DFT results

Ga6O (R-3m), no spin | DFT-HSE06 | calculated minimum direct band gap: 0.14 eV | ρ_calc: 4.97 g/cm3
VSi2 (F222), (001) surface | DFT-r2SCAN | surface energy per unit area: 2.1 J/m²
KSc2Te4 (P2/m) | DFT-r2SCAN | magnetization M: 0.0 μB per atom
AlYB₄ (Pbam, No. 55) | r2SCAN+rVV10 | shear modulus G: 160 GPa | Young modulus: 373 GPa
Te₃Se (P3m1, No. 156) | r2SCAN+rVV10 | E_f: 0.0 eV/atom
CsTlGe2Te4 (P21/c), temperature: 300 | Boltzmann equation in r2SCAN+rVV10 | average lattice thermal conductivity at 300 K (r2SCAN+rVV10): 0.36 W/m-K | lattice thermal conductivity along the least conductive direction at 300 K (BTE, r2SCAN): 0.28 W/m-K | κL,max/κL,min at 300 K (r2SCAN, BTE): 1.63 | mean relative phonon linewidth at 300 K (BTE, r2SCAN): 3.45 % | relative coherence contribution to the lattice thermal conductivity at 300 K (BTE, r2SCAN): 27.19 %
ordered Hf₀.₈₇₅Ti₀.₁₂₅O₂ (P1, No. 1) | DD-r2SCANH with spin-orbit coupling | calculated electronic band gap: 5.3 eV
K2BaO (Cmcm) | DFT-r2SCAN | ρ_calc: 1.93 g/cm3 | cohesive energy per atom: 2.95 eV/atom
4H-silicon carbide | DFT-HSE06 | calculated minimum direct band gap: 4.38 eV [lab value: SiC (3C, F-43m): smallest direct gap 6.0 eV (298 K)]
Ge8Se7S (P-1), (001) surface | r2SCAN+rVV10 | surface energy per unit area: 0.2 J/m²
Bi₈SiF₆ (C2/c, No. 15) | DFT-HSE06 | calculated minimum direct band gap: 0.65 eV
Sn₃Se₄ (R-3m, No. 166), (0001) facet | r2SCAN+rVV10 | surface energy per unit area: 0.2 J/m²
ordered Ba₃V₂Se₀.₅S₇.₅ (Cc, No. 9) | DFT-r2SCAN | V/N: 29 Å3/atom
rubidium molybdate (Fd-3m, No. 227) | DFT-r2SCAN | incompressibility: 40 GPa
TaSiAs (P4/nmm), spin-orbit: if heavy | the Boltzmann equation for a metal (on r2SCAN's electron-phonon coupling, with PBEsol's spin-orbit correction) | phonon-limited electrical resistivity at 300 K (r2SCAN, including any spin-orbit correction): 61.28 micro-ohm cm | electrical resistivity due to phonon scattering at 300 K in the direction of highest conductivity (r²SCAN plus any spin-orbit coupling correction): 58.86 micro-ohm cm | ρ_max/ρ_min over directions (r2SCAN, SOC-corrected where applicable): 1.13 | electron mean free path λ at 300 K (r2SCAN, with any SOC correction): 7.3 nm | τ_Drude(300 K): 16.1 fs | electrical resistivity of a square nanowire 8 nm wide at 300 K (r2SCAN, with any SOC correction): 109.1 micro-ohm cm
FeMn₃O₄ (C2/m, No. 12) | r2SCAN+U | ρ_calc: 5.47 g/cm3 | signed distance to the hull of all other phases (positive above): 14 meV atom⁻¹
SrW2O6 (Pbcn) | r2SCAN+U (remark: the magnetic order is undecided) | highest magnetic moment on any atom: 0.38 Bohr magnetons | net magnetization: 0.20 T | energy of the lowest non-ferromagnetic order relative to the ferromagnetic state: 0.0 meV per magnetic atom
AlLiGeSi₆As₂ (P3m1, No. 156) | Boltzmann equation in the hybrid HSE06 | coherence (tunnelling) conductivity normalised to total κL at 300 K (HSE06 + BTE): 0.46 % | κL,max/κL,min (HSE06, 300 K): 8.2 | HSE06 lattice thermal conductivity along the least conductive direction at 300 K: 4.44 W/m-K | HSE06 average phonon linewidth-to-frequency ratio at 300 K: 0.5 % | HSE06-BTE ⟨κl⟩ at 300 K: 25.81 W/m-K
Al₄Zn₃BeSb₄Te₄ (Pm, No. 6) | DFT-HSE06 | HSE06 birefringence at 248 nm: 0.234 | 248 nm refractive index calculated with the HSE06 hybrid functional: 2.95
W₂HfN₄ (Pmc2₁, No. 26), (100) facet | DFT-r2SCAN | surface energy per unit area: 2.4 J/m²
BeCaAsF (P4/nmm, No. 129), temperature: 300 | Boltzmann equation in PET-MAD, on a structure that the potential relaxed and DFT didn't | directionally averaged lattice contribution to the thermal conductivity at 300 K (MLFF + BTE): 10.63 W/m-K | MLIP-BTE lattice thermal conductivity κL in the best-conducting direction at 300 K: 13.03 W/m-K | lattice thermal conductivity along the least conductive direction at 300 K (BTE, machine-learned potential): 5.82 W/m-K | anisotropy factor κ_lat(max)/κ_lat(min) at T = 300 K from the BTE with MLIP force constants: 2.24 | isotopically pure mean κL at 300 K (MLIP, BTE): 10.70 W/m-K | average phonon linewidth-to-frequency ratio at 300 K from the Boltzmann transport equation with a machine-learned interatomic potential: 1.16 %
AlSr₂SbO₆ (Fm-3m, No. 225) | DFT-HSE06 | calculated minimum direct band gap: 4.13 eV
TlEr₂W₂O₁₂As (C2/c, No. 15) | PBE0 (remark: 4f levels left out) | calculated minimum direct band gap: 6.39 eV
Al₅ZnTa₂ (P4/mmm, No. 123) | DFT-r2SCAN | magnetization M: 0.0 μB per atom